DFT results

Formula  System  Theory  Remark  Result
amorphous InGaZnO4 of low density (5.53 g/cm³)  Zn atom (bonded to 4 O; 3.78 Å from the defect) at interstitial H (charge -1; as H on metal; nearest metals Zn at 1.7 Å, Zn at 1.7 Å, Ga at 3.3 Å, Zn at 3.5 Å and In at 3.7 Å)  LAK on r2SCAN geometries  such values missed their lab check; a learned potential made the glass; usually not the lowest form at this charge  ⁶⁷Zn NQCC (C_Q) 29.2 MHz
α-quartz silica  hafnium substituting for silicon next to hydrogen in an interstitial position, charge 0, spin 1/2, about C1 symmetry, nucleus: Hf with 4 O at 1.91 to 1.93 Å and 1 H at 2.34 Å, part of the defect, 2.34 Å from the atom with the most spin  PBEsol on HSE06 geometries  this charge is never the stable one; the isotropic part lacks core polarization  isotropic component of the ¹⁷⁷Hf hyperfine tensor 3.48 MHz; axial hyperfine constant b of hafnium-177 with A∥ = a + 2b 4.51 MHz